DFT results

Crystal  Case  Functional  Remark  Rice-Wang change in the work of separation per solute atom (negative if embrittling) (solute at its most stable site on either fracture surface) [eV]
Re impurity at the bcc-Mo Σ11(332)[1-10] STGB  1 solute atom per 0.93 nm²  PBEsol  only its sign in r2SCAN was checked against measurements  0.40